r2SCAN gives interstitial Ni in a-SiCN:H with 21 at.% H (charge +3, mean over cells' lowest sites) (remark: this method missed its lab check; the glass is a bond-switching model; the guest binds to a flaw of the glass in some cells; charge or spin leaves the guest in some cells) a nearest-neighbor distance of Ni of 1.84 Å.
r2SCAN gives substitutional Ni on the In site at the P core of the Lomer edge dislocation in InP [#216] (Burgers vector 1/2⟨110⟩, line along ⟨110⟩, glide plane (001), core structure: 5/7 ring, one defect per 16.7 Å of line) (remark: the crystal between the cell's cores is strongly sheared) a nearest-neighbor distance of Ni at the dislocation core, charge state -1 of 2.23 Å, a net atomic charge of Ni at the dislocation core from Löwdin population analysis, charge state -1 of 0.78 e, a Hirshfeld-projected atomic moment of nickel at the dislocation core for defect charge -1 of 1.12 μB, a core-centre distance of the minimum-energy site, charge -1 of 2.4 Å and a ΔV/V (Voronoi) of its most favorable site in the clean core (q = -1) of -5.1 %.